Simulation summary

| Formula | System | Method | Remark | Result |
|---|---|---|---|---|
| amorphous Ga-Zn-O with Ga:Zn = 5:1 | O atom (neighbours Ga at 1.83 Å (which has 4 O), Ga at 1.85 Å (3 O), Ga at 1.90 Å (5 O); 3.36 Å from the defect) at an O vacancy holding one H (charge 0; as H on metal; the missing O was bonded to 3 Ga; nearest metals Ga at 1.6 Å, Ga at 1.7 Å, Ga at 2.3 Å, Ga at 3.3 Å and Ga at 3.4 Å) | r2SCAN | a learned potential made the glass; this form is never the stable one in HSE06 | Ns↑ − Ns↓ in the atom's PAW sphere 0.007 electrons; p-electron spin moment of the atom within its PAW sphere 0.052 electrons |
| glassy InGaZnO4 | O atom (neighbours Ga at 1.85 Å (which has 4 O), Ga at 1.85 Å (3 O), In at 2.14 Å (6 O); 2.84 Å from the defect) at an O vacancy holding one H (charge 0; as H on metal; the missing O was bonded to 1 In, 1 Ga and 2 Zn; nearest metals Ga at 2.0 Å, Zn at 2.2 Å, In at 2.3 Å, Zn at 2.4 Å and In at 3.5 Å) | r2SCAN | a learned potential made the glass; it may ionize in a larger cell; this form is never the stable one in HSE06 | Ns↑ − Ns↓ in the atom's PAW sphere 0.006 electrons; p-electron spin moment of the atom within its PAW sphere 0.036 electrons |
| amorphous Ga-Zn-O with Ga:Zn = 2:1 | Ga atom (neighbours O at 1.83, 1.85 and 1.85 Å; nearest metal Ga at 2.81 Å; 3.41 Å from the defect) with the most spin in its sphere at an O vacancy holding one H (charge 0; as H on metal; the missing O was bonded to 2 Ga and 1 Zn; nearest metals Ga at 1.6 Å, Zn at 1.8 Å, Ga at 3.0 Å, Zn at 3.3 Å and Ga at 3.4 Å) | LAK on r2SCAN geometries | a learned potential made the glass; this form is never the stable one in HSE06 | Ns↑ − Ns↓ in the atom's PAW sphere 0.076 electrons; p-electron spin moment of the atom within its PAW sphere 0.093 electrons; l = 2 spin population in the atom's PAW augmentation sphere 0.012 electrons |